Computed values

formula & symmetry & case & theory & computed VBM–CBM gap [eV] \\
\hline
SnSbF5 & P1 & on the lattice of GeSbF5 & HSEsol & 5.00 \\